Computed values

crystal & space group & method & result \\
\hline
Sr2TaNbO7 & Cm & HSE06 & theoretical E$_g$^dir 5.999 eV \\
rubidium osmium fluoride RbOsF$_6$ & R$\bar{3}$m & HSE06+SOC & maximum atom-resolved spin moment 2.230 μB; largest single-atom μ$_{orb}$ (magnitude) 0.145 μB \\
ordered Mg$_{0.5}$Cd$_{0.5}$O & R$\bar{3}$m & GGA-PBEsol & static dielectric constant 16 \\
barium cobalt fluoride BaCoF$_6$ & R$\bar{3}$m & HSE06 & lowest optical phonon frequency at Γ (imaginary shown as negative) 22.06 cm^-1 \\
Ag$_2$GaBSe$_2$S$_2$ & C2 & HSE06 & hole conductivity effective mass (directional harmonic mean) 0.742 m0; frequency of the highest optical mode at Γ in the computed cell 648.2 cm^-1; excess enthalpy over a mechanical mixture of I$\bar{4}$ Ag$_2$GaBS$_4$ and I$\bar{4}$ Ag$_2$GaBSe$_4$ 2.856 meV/atom \\
YRu2SiP & I4mm & GGA-PBEsol & near-Fermi-level density of states (DOS, window half-width ≈ 0.2 eV) 0.335 states/eV per atom; Hill shear modulus 105.4 GPa; Hill-averaged Young's modulus 264.2 GPa; elastic stiffness coefficient c$_{11}$ 326.5 GPa; elastic stiffness coefficient c$_{12}$ 133.2 GPa; elastic stiffness coefficient c$_{13}$ 103.7 GPa \\
intermetallic Ba$_3$SrCa$_4$Sn$_4$ & Pm & HSE06 & formation energy per atom -0.8 eV per atom \\
Zr3Pt4As4 & I-42m & GGA-PBEsol & θ$_D$^el 252.5 K \\